Calculated properties

1. MgSn2O3 [Pmm2, #25]: r2SCAN ρ_calc 4.535 g/cm^3, ⟨d_NN⟩ 2.019 Å, cell length a 3.254 Å, lattice parameter b 13.97 Å, lattice constant c 4.988 Å, Sn-site bond length averaged over the 4 nearest neighbours 2.463 Å
2. Ta3VGa4 [Cm, #8]: SevenNet-0 (machine-learned potential) heat of formation -0.22 eV atom⁻¹
3. CdAs2 (cadmium diarsenide) [I4_122, #98], uniaxially strained by -0.8% along [001]: LDA lowest zone-center optical phonon frequency (negative if imaginary) 48.22 cm-1
4. RuPSe [P2_1/c, #14], biaxially strained by +2.25% in the (001) plane: r2SCAN (remark: without LO-TO splitting) top zone-centre optical mode 357 cm-1
5. InGaZnO4 (indium gallium zinc oxide) [R3m, #160], uniaxially strained by +0.75% along [1-100]: HSE06 theoretical E_g^dir 2.982 eV; vs expt.: unstrained InGaZnO4 (R-3m): band gap = 3.5 eV (single crystal)
6. Cu2ZnGeTe4 [I-4, #82]: revM11 (remark: doubtful) theoretical energy gap 4.59 eV
7. AgSnGaF6 [P312, #149]: PBEsol (remark: doubtful) harmonic mean of the directional hole effective masses 3.670 mₑ
8. Cu2Pt3 [P-3m1, #164]: PET-OMAD-S (machine-learned potential) lowest zone-center optical phonon frequency (negative if imaginary) 80.41 cm-1
9. MnPd2Pb [Fm-3m], +2.4% biaxial strain in the (001) plane: AM05 volume per atom 16.6 Å³ per atom
10. Na2SnZrSe2S2 [P2/m, #10]: r2SCAN maximum zone-centre vibrational frequency of the computational cell 268.8 cm-1, energy of mixing ΔE_mix (reference states: Na2SnZrSe4 and Na2SnZrS4, both in space group P2/m) 13.09 meV per atom
11. FrCsTiCl6 [F-43m, #216]: r2SCAN (remark: doubtful) harmonic mean of the directional hole effective masses 2.441 mₑ
12. PbHgSeTe [P-6m2, #187]: HSE06 electronic DOS in a window of about ±0.2 eV centered on the Fermi energy 0.087 states/eV per atom
13. Ga4B2PSb5 [P3m1]: PBEsol lowest zone-center optical phonon frequency (negative if imaginary) 33.32 cm-1
14. Y4ZnAl3 [P4/mmm, #123]: BLYP volume per atom 24.3 Å³ per atom
15. Ca2WO5 [C2, #5]: PBEsol theoretical E_g^dir 3.679 eV
16. Ca2PdO4 [Cmmm]: r2SCAN volume per atom 14.3 Å³ per atom